r²SCAN+rVV10//rev-vdW-DF2 run on CH3NH2 adsorbed on Al-terminated D023-ZrAl3(110) (remark: the same calculation in rev-vdW-DF2 missed its lab check on binding energies) finished: harmonic Gibbs free energy of adsorption at 10 Pa and 200 °C = 0.00 eV, harmonic Gibbs free energy of adsorption at 10 Pa and 300 °C = 0.24 eV, harmonic Gibbs free energy of adsorption at 10 Pa and 400 °C = 0.48 eV
r²SCAN+rVV10 run on layered hexagonal AlN alloyed with Mg and Zr (8.33% and 8.33% of the cation sublattice, respectively), flat layers imposed, epitaxial constraint: wurtzite-phase (0001), biaxial strain -3%, single quasirandom configuration, Al40Mg4Zr4N48 finished: effective coordination number (ECN) of N = 3.2, average length of bonds to N = 1.792 angstrom
RPBE run on Mg substituting for Ru at the coincidence interface of RuAl(110) with Ti-terminated TiN(111), one solute atom per 1.64 nm², matched at 13:21 surface cells, rotated by 11.3°, TiN strained by 1.7% and -1.2% (remark: not checked against measurements; an idealized interface, with no sites tried inside the TiN) finished: solute binding energy at the most stable site relative to a substitutional site in bulk RuAl, negative if bound = -0.07 eV
TASK on r²SCAN geometries run on In2O3:Br (Ia-3, [Br] = 9.5×10²⁰ cm⁻³, 2.08% of O sites), periodically repeated neutral dopants, lattice constants fixed at the undoped r2SCAN values, no SOC (remark: not checked against measurements) finished: penetration of the Fermi level into the rigid conduction band of the undoped host filled with as many electrons = 1.110 eV, N(E_F) of the undoped host with rigid bands filled to the same electron concentration = 1.6e+21 per eV per cm³